DFT results

crystal	system	method	remark	core-level Co 2p3/2 binding energy (from the Fermi level, calibrated to one measured line) [eV]
bare CoSi2(111) slab whose topmost trilayer is Si–Co–Si	surface Co atom (bonded to 7 Si, and to W of the adsorbate; 0.3 Å below the adsorbate-free surface's top heavy atom) beside reacted WCl6 (split into Cl5W (on Co and Si) and Cl (on Si)), θ = 0.91 nm⁻²	PBEsol ΔSCF on r2SCAN+rVV10 geometries	its lab check passed, but had no case like this; its calibration, in a metal, may not carry over; other products may be lower	778.87